monoclinic ordered W0.5Mo0.5O3 in No. 6; HSE06 hybrid DFT (remark: doubtful: it includes the strain energy of another functional's geometry); energy relative to the P21/m ordering with 0% unlike pairs -1.531 meV/atom
CdHgCl2Br2 in Pm; DFT-LDA (remark: doubtful: it includes the strain energy of another functional's geometry); energy relative to the P21/m ordering with 0% unlike pairs 0.345 meV/atom